Calculated properties

Task: estimate the DFT (PBEsol) result for MgFeC2 [No. 38].
Answer: bulk modulus 143 GPa

Q: What does DFT (r2SCAN) give for Ag3SbO4 [No. 76]?
A: The bulk modulus is 93 GPa.

Task: estimate the r2SCAN+rVV10 result for CsHgScTe3 [No. 63].
Answer: bulk modulus 24 GPa

Q: What does DFT (r2SCAN) give for Ga2SiSe [I-42d]?
A: The bulk modulus is 64 GPa.

Q: What does r2SCAN+U give for CrVMoO7 [No. 2]?
A: The bulk modulus is 87 GPa.

Task: estimate the DFT (r2SCAN) result for Sc2Mg2Hf [No. 139].
Answer: bulk modulus 57 GPa

Q: What does r2SCAN+rVV10 give for Mg2In2Te5 [P-3m1]?
A: The bulk modulus is 30 GPa.

Q: What does DFT (r2SCAN) give for Mn3Ni9Ga4 [No. 123]?
A: The bulk modulus is 175 GPa.